Simulation summary

Formula & Symmetry & System & Functional & Remark & Result \\
\hline
(101̄0)-oriented Pd₅Ni surface & R32 & d_slab = 5.4 Å & DFT-r2SCAN & - & E_vac − E_F 4.77 eV \\
La₃Pt₄Zn₄ & C2/m & - & N12 & - & average DOS within approximately ±0.4 eV of the Fermi level 0.540 states/eV per atom \\
LiHg₂TlS₄ & I4̄2m & substitutional Au impurity at the Hg site, substitution level 1/8 & DFT-PBEsol & doubtful & net spin magnetisation per cell 0.328 μB; maximum local spin moment 0.078 μB \\
Ca₃Zn₂Ge₄ & C2/m & - & r²SCAN+SOC & doubtful: it includes the strain energy of another functional's geometry & ΔE_f -0.56 eV/atom \\
Cs₂MgMnF₆ & P4/mmm & - & SevenNet-0+D3(BJ) (machine-learned potential) & - & B_0 60 GPa \\
Hf₂CrIn & P4/mmm & - & DFT-r2SCAN & - & calculated electronic band gap 0.00 eV \\
(001)-oriented Ti₂Sn surface & I4/mmm & d_slab = 4.5 Å & r²SCAN+SOC & - & surface energy 2.50 J m-2 \\
VCr₂Fe₆ & Immm & - & DFT-PBEsol & doubtful: the cell and its end members may not have kept one structure & E_mix (ref. VCr₈ and VFe₈, both I4/mmm) 55.18 meV atom⁻¹ \\
CaMgS2 & Cmcm & (001) surface, 16.4 Å film & SG4 & - & calculated minimum direct energy gap 3.051 eV \\
(100)-oriented Zr₅Ni₂ surface & C2/c & d_slab = 7.6 Å & TM & - & E_vac − E_F 3.03 eV \\
VMoSi₂Ge₂ & Aem2 & - & AM05 & - & average DOS within approximately ±0.4 eV of the Fermi level 0.339 states/eV per atom \\
RuNi₂Cu₃ & Pm & - & DFT-PBEsol & - & lattice constant a 4.378 Å; cell length b 2.519 Å; lattice constant c 6.202 Å; calculated density 9.935 g/cc; average nearest-neighbor distance 2.483 Å; average nearest-neighbor distance around Ru (CN = 12) 2.536 Å \\